an extra Co atom in hydrogenated amorphous silicon carbide (SiC:H) with 42% H (mean over cells' lowest sites) was studied in DD-PBE0 on r2SCAN geometries (remark: not checked against measurements; the glass is a bond-switching model; this method may prefer other sites), where its (0/1+) CTL above the VBM equals 1.71 eV.